Compound & Symmetry & System & Functional & Remark & Result \\
\hline
Al1 Ca2 O6 Ta1 & Fm3̄m & - & PBEsol & - & index of refraction n for 193 nm light 2.199; extinction coefficient κ (λ = 193 nm) 1.064; n∞ (orientational average) 2.105; double refraction (ne − no) 0.000 \\
Ag8 Ni1 & I4/mmm & +6.75% [001]/[100] shear strain & PBEsol & doubtful: two programs disagree under PBEsol & index of refraction n for 193 nm light 1.018 \\
Au3 Hf2 Rh1 & P4mm & - & r²SCAN & doubtful: two programs disagree under PBEsol & index of refraction n for 193 nm light 1.736 \\
Au1 Ge1 Sb1 & F4̄3m & - & r²SCAN & doubtful: two programs disagree under PBEsol & index of refraction n for 193 nm light 0.923 \\
Ag3 Mg1 & Pmmn & - & r²SCAN & doubtful: two programs disagree under PBEsol & index of refraction n for 193 nm light 0.858 \\
Pt2 Ru1 Si5 Ti1 & P3m1 & - & r²SCAN & doubtful: two programs disagree under PBEsol & index of refraction n for 193 nm light 2.312 \\
H4 I2 Ni1 O2 & Pmna & at p = 2.5 GPa & r²SCAN+rVV10 & doubtful & index of refraction n for 193 nm light 2.827 \\
Al5 Co1 Cu1 Pt1 & P4mm & - & r²SCAN & doubtful: two programs disagree under PBEsol & index of refraction n for 193 nm light 1.220 \\
Ru1 Si1 Zr1 & P6̄2m & uniaxial [112̄0] strain of +4.5% & LAK & - & index of refraction n for 193 nm light 1.857; extinction coefficient κ (λ = 193 nm) 1.815 \\
Ir2HgGa & Pm-3m & - & PBEsol & - & index of refraction n for 193 nm light 2.457 \\
Au1 Cu5 P1 & P4/mmm & - & PBEsol & doubtful: two programs disagree under PBEsol & index of refraction n for 193 nm light 1.332 \\
BeMg2Te3 & Cmc21 & - & DD-r²SCANH & doubtful & index of refraction n for 193 nm light 2.663 \\